At the N12 level, BaMg₂Sb₂O₈ (R3̄) shows a hole mass (harmonic mean over directions) of 1.842 m_e.
According to DFT (LDA), Ga2Se5 (C2/m) has a hole mass (harmonic mean over directions) of 0.679 m_e.
At the DFT-PBEsol level, Ba₃La₄S₉ (R3) (remark: doubtful) shows a hole mass (harmonic mean over directions) of 1.068 m_e.
At the rev-vdW-DF2 level, Cs₄SnPbSb₄ (I222) (remark: doubtful: the gap is so narrow that the bands may be inverted) shows a hole mass (harmonic mean over directions) of 0.690 m_e.